crystal & symmetry & theory & result \\
\hline
Ba$_2$IrPdN & P4/mmm, #123 & r2SCAN+rVV10 & Bader partial charge averaged over Ba sites 1.27 e; Bader partial charge averaged over Ir sites -0.18 e; Bader partial charge averaged over Pd sites -1.10 e; Bader partial charge averaged over N sites -1.27 e \\
Ca$_3$Pt$_7$Zn$_2$ & R-3m, #166 & DFT-r2SCAN & Bader partial charge averaged over Ca sites 1.45 e; Bader partial charge averaged over Pt sites -0.75 e; Bader partial charge averaged over Zn sites 0.45 e \\
Zr$_6$PdAs$_2$ & P-62m, #189 & DFT-r2SCAN & Bader partial charge averaged over Zr sites 1.00 e; Bader partial charge averaged over Pd sites -2.22 e; Bader partial charge averaged over As sites -1.87 e \\
TiPt$_3$Zn$_2$ & P4/mmm, #123 & DFT-r2SCAN & Bader partial charge averaged over Ti sites 1.49 e; Bader partial charge averaged over Pt sites -0.91 e; Bader partial charge averaged over Zn sites 0.63 e \\
TiIr3Zn2 & Cmmm & DFT-r2SCAN & Bader partial charge averaged over Ti sites 1.64 e; Bader partial charge averaged over Ir sites -0.92 e; Bader partial charge averaged over Zn sites 0.56 e \\
ScCrPd$_6$ & P4/mmm, #123 & DFT-r2SCAN & Bader partial charge averaged over Sc sites 1.67 e; Bader partial charge averaged over Cr sites 1.00 e; Bader partial charge averaged over Pd sites -0.45 e \\
Y$_2$Pt$_4$ZnSi$_3$ & P-4m2, #115 & DFT-r2SCAN & Bader partial charge averaged over Y sites 1.84 e; Bader partial charge averaged over Pt sites -1.67 e; Bader partial charge averaged over Zn sites 0.37 e; Bader partial charge averaged over Si sites 0.87 e \\
YMg$_2$Au$_2$ & P2$_1$/m, #11 & DFT-r2SCAN & Bader partial charge averaged over Y sites 1.72 e; Bader partial charge averaged over Mg sites 1.46 e; Bader partial charge averaged over Au sites -2.32 e \\